We ran PBE0-D3(BJ) on the gas-phase reaction Si(vinyl)Cl3 → SiCl3 + vinyl (remark: not checked against measurements) and found that its bond dissociation enthalpy at 298 K is 403.4 kJ/mol and its reaction entropy at a temperature of 298 K and a pressure of 1 bar is 178 J/(mol K).